formula & symmetry & functional & calculated separation of the self-trapped hole level from the CBM (any SOC correction included in the gap) [eV] \\
\hline
Sn₆GeO₈ & P6₃mc, No. 186 & derived from HSE06, and from the study of self-trapping (r2SCAN, with the carrier's self-interaction removed), with any spin-orbit correction & 1.73 \\
Mg₂BN₂Br & C2/c, No. 15 & derived from HSE06, and from the study of self-trapping (r2SCAN+rVV10, with the carrier's self-interaction removed), with any spin-orbit correction & 3.73 \\
zircon-type LuVO₄ & I4₁/amd, No. 141 & derived from HSE06, and from the study of self-trapping (r2SCAN, with the carrier's self-interaction removed), with any spin-orbit correction & 3.67 \\
NbO(AsO4) & P4/n & derived from HSE06, and from the study of self-trapping (r2SCAN+rVV10, with the carrier's self-interaction removed), with any spin-orbit correction & 2.97 \\
TiSn₂O₆ & P4₂/mnm, No. 136 & derived from HSE06, and from the study of self-trapping (r2SCAN, with the carrier's self-interaction removed), with any spin-orbit correction & 2.17 \\
CaSn2F6 & P-1 & derived from HSE06, and from the study of self-trapping (r2SCAN+rVV10, with the carrier's self-interaction removed), with any spin-orbit correction & 2.01 \\
K₂SiS₃ & C2/m, No. 12 & derived from HSE06, and from the study of self-trapping (r2SCAN, with the carrier's self-interaction removed), with any spin-orbit correction & 2.59 \\
Mg₃NF₃ & Pmmm, No. 47 & derived from HSE06, and from the study of self-trapping (r2SCAN, with the carrier's self-interaction removed), with any spin-orbit correction & 1.89 \\
Hf₃O₃N₂ & Cmcm, No. 63 & derived from HSE06, and from the study of self-trapping (r2SCAN, with the carrier's self-interaction removed), with any spin-orbit correction & 3.85 \\
Zn₃Mo₂O₉ & P2₁/m, No. 11 & derived from HSE06, and from the study of self-trapping (r2SCAN, with the carrier's self-interaction removed), with any spin-orbit correction & 3.57 \\
PbMg₂F₆ & P3̄1m, No. 162 & derived from HSE06, and from the study of self-trapping (r2SCAN+rVV10, with the carrier's self-interaction removed), with any spin-orbit correction & 3.10 \\
La₂O(CN₂)₂ & C2/c, No. 15 & derived from HSE06, and from the study of self-trapping (r2SCAN+rVV10, with the carrier's self-interaction removed), with any spin-orbit correction & 3.43 \\